HSE06 ΔSCF on r2SCAN geometries run on a-InGaZnO4 model prepared by cooling at 3 K/ps, O atom (neighbours Ga at 1.80 Å (which has 4 O), Zn at 1.94 Å (4 O), Zn at 1.99 Å (5 O); 3.3 Å from the defect) at an O vacancy (charge 0; the missing O was bonded to 2 In, 1 Ga and 1 Zn; nearest metals Ga at 1.5 Å, Zn at 1.8 Å, In at 2.0 Å, In at 2.5 Å and Zn at 3.3 Å) (remark: not checked against measurements; a learned potential made the glass) finished: core-level O 1s binding-energy shift (relative to its element's mean in the defect-free film) = -0.29 eV
PBEsol ΔSCF on HSE06 geometries run on SiO2/Si(001) (model 2), O atom (bonded to 2 Si at 1.62 to 1.64 Å with an angle of 137°; 2.7 Å from the defect's centre; 0.6 Å into the amorphous SiO2 from the interface) at interstitial H (charge +1; 1.9 Å into the Si from the interface) in a stack (remark: atoms' shifts narrowly missed their lab check; one small model of the interface) finished: core-level O 1s binding-energy shift (relative to the mean line inside the amorphous SiO2 without the defect) = -0.09 eV, initial-state part of the O 1s shift (relative to the mean line inside the amorphous SiO2 without the defect) = 1.00 eV, final-state (screening) part of the O 1s shift (relative to the mean line inside the amorphous SiO2 without the defect) = -1.09 eV
HSE06 ΔSCF on r2SCAN geometries run on low quartz (SiO2), C_{Si}-V_{O} complex, charge -2, atom: O with 1 C at 1.45 Å and 1 Si at 1.61 Å, 1.3 Å from the defect (remark: such values missed their lab check) finished: core-level O 1s binding-energy shift (relative to the perfect crystal) = -2.52 eV
r2SCAN ΔSCF on r2SCAN+rVV10 geometries run on clean (010)-oriented NiSi surface (Pnma convention, b shorter than a and c), O atom (bonded to H and C, and to Ni of the surface) of intact adsorbed acetic acid, 0.89 nm⁻² coverage (remark: not checked against measurements; the thin slab distorts; the surface is metastable, as it has a lower form; at best metastable, as a reacted form is lower) finished: core-level O 1s binding-energy shift (relative to O bonded to H and C in gaseous AcOH, after adding the adsorbate-free surface's work function) = -2.74 eV, initial-state part of the O 1s shift (relative to O bonded to H and C in gaseous AcOH, after adding the adsorbate-free surface's work function) = 0.44 eV, final-state (screening) part of the O 1s shift (relative to O bonded to H and C in gaseous AcOH, after adding the adsorbate-free surface's work function) = -3.18 eV
PBEsol ΔSCF on r2SCAN geometries run on monoclinic ZrO2 (space group P21/c), F on O's site next to a vacancy of Zr, charge -3, on the O site with 3 Zr at 2.05 to 2.16 Å, atom: O with 3 Zr at 2.04 to 2.17 Å, 2.5 Å from the defect (remark: such values missed their lab check) finished: core-level O 1s binding-energy shift (relative to the same site in the perfect crystal) = -1.19 eV, core-level O 1s binding-energy shift (relative to the mean over O's sites in the perfect crystal) = -0.96 eV
r2SCAN ΔSCF on r2SCAN+rVV10 geometries run on O-terminated TiN(111) (1 ML of O on the sites of the next N layer, with H on one third of the O atoms), O atom (bonded to 3 Ti of the surface) of reacted O3 (split into O (on Ti) and O2 (on Ti)), 1.08 nm⁻² coverage (remark: not checked against measurements; an idealized termination; other products may be lower) finished: core-level O 1s binding-energy shift (relative to O bonded to O in gaseous O3, after adding the adsorbate-free surface's work function) = -7.61 eV, initial-state part of the O 1s shift (relative to O bonded to O in gaseous O3, after adding the adsorbate-free surface's work function) = -3.55 eV, final-state (screening) part of the O 1s shift (relative to O bonded to O in gaseous O3, after adding the adsorbate-free surface's work function) = -4.06 eV
r2SCAN ΔSCF run on amorphous In-Ga-Zn oxide (In:Ga:Zn = 2:1:2), O atom (neighbours Ga at 1.93 Å (which has 4 O), Zn at 1.98 Å (4 O), Zn at 1.99 Å (5 O), In at 2.17 Å (6 O); 2.52 Å from the defect) at an O vacancy (charge 0; the missing O was bonded to 1 In, 1 Ga and 2 Zn; nearest metals Zn at 1.5 Å, Ga at 1.7 Å, In at 1.9 Å, Zn at 2.6 Å and Zn at 3.6 Å) (remark: not checked against measurements; a learned potential made the glass) finished: core-level O 1s binding-energy shift (relative to its element's mean in the defect-free film) = 0.16 eV
r2SCAN ΔSCF run on amorphous In-Ga oxide (In:Ga = 1:5), O atom (neighbours Ga at 1.86 Å (which has 4 O), Ga at 1.90 Å (4 O), In at 2.10 Å (5 O); 2.21 Å from the defect) at an O vacancy holding one H (charge +1; as H on metal; the missing O was bonded to 3 Ga; nearest metals Ga at 1.9 Å, Ga at 2.1 Å, Ga at 2.3 Å, In at 3.0 Å and Ga at 3.4 Å) (remark: not checked against measurements; a learned potential made the glass; without the cell's charged background, about 0.2 eV higher per unit of positive charge) finished: core-level O 1s binding-energy shift (relative to its element's mean in the defect-free film) = 0.61 eV